When Mg₇NiO₈ (P4/mmm, No. 123) is calculated with r²SCAN+U, the net moment is 0.00 μB per atom.
We ran DFT (PBE) on Rb₂NaYF₆ (Fm-3m, No. 225) and found that its net moment is 0.00 μB per atom.
We ran DFT (PBE) on Ca₆Pb₂Sn (P-3m1, No. 164) and found that its volume is 36.8 Å³ per atom.
We ran hybrid DFT (HSE06) on Sm3Fe4ThO12 (Pm) and found that its density is 7.80 g/cm³ and its energy above competing phases is 150 meV/atom.
We ran r²SCAN+rVV10 on Ba(OH)₂·H₂O (Cmc2₁, No. 36) and found that its net moment is 0.00 μB per atom.
We ran r²SCAN+D4 on (H₃O)Cl₃ (C2/m, No. 12) and found that its volume is 18.7 Å³ per atom.
We ran DFT (PBE) on TaSCl₃ (Immm, No. 71) and found that its energy of formation is -1.22 eV per atom.
We ran DFT (r2SCAN) on zinc molybdate (ZnMoO₄) (P3₁21, No. 152) and found that its net moment is 0.00 μB per atom.
We ran the learned potential PET-OMATPES, at its own relaxed structure and not DFT's on CrAsS3 (P63) and found that its volume in a learned potential, at its own relaxed structure is 20.66 Å³ per atom, its formation energy in a learned potential, at its own relaxed structures is -0.549 eV per atom and its energy above rivals in a learned potential, at its own relaxed structures is 91 meV per atom.
We ran RPBE on LiCaRhCl₆ (P-31c, No. 163) (compare: mixture) and found that its volume in RPBE is 24.45 Å³ per atom and its formation energy in RPBE is -1.390 eV per atom.
We ran r²SCAN+rVV10 on AcCl₂F (P6₃/mmc, No. 194) and found that its calculated excess of a free layer's least direct gap over its band gap is 0.10 eV, its depth of a free layer's highest filled level below the vacuum's is 8.57 eV, its step in the vacuum level across a free layer is 0.00 eV, its calculated excess of a free layer's band gap over the crystal's is 0.79 eV and its net moment of a free layer is 0 μB per nm².
When WOs (Pmma, No. 51) is calculated with DFT (PBE), the net moment is 0.00 μB per atom.